Crystal; Space group; System; Method; Result
Zn2SiS4; I-42m; -; r2SCAN meta-GGA; "κ_L along the highest-κ direction at 300 K (r2SCAN, BTE) 16.41 W/(m K); r2SCAN gain in phonon thermal conductivity at 300 K with all elements monoisotopic 4.1 %"
Mg2CdS3; Cmc21; temperature: 300; r²SCAN+rVV10; "κ_L along the highest-κ direction at 300 K (r2SCAN, BTE) 9.39 W/(m K); isotope-pure κ_ph at T = 300 K, averaged over directions (BTE, r2SCAN) 8.46 W/(m K); fractional four-phonon contribution to the inverse lifetime of heat-carrying phonons at 300 K from Boltzmann transport theory at the r2SCAN level 11.3 %; κ-weighted median phonon MFP (r2SCAN, BTE, 300 K) 199.8 nm; a-axis lattice thermal conductivity at 300 K (r2SCAN, phonon BTE) 7.55 W/(m K); phonon thermal conductivity along b at 300 K from r²SCAN Boltzmann transport calculations 7.86 W/(m K)"